{"formula": "YB₂C₂", "sg": "I4/mcm, no. 140", "xc": "DFT-PBEsol", "phonon-limited resistivity at 300 K [μΩ cm]": 13.3}
{"formula": "iridium monoboride (IrB)", "sg": "Pnma, no. 62", "xc": "DFT-PBEsol", "phonon-limited resistivity at 300 K [μΩ cm]": 11.5}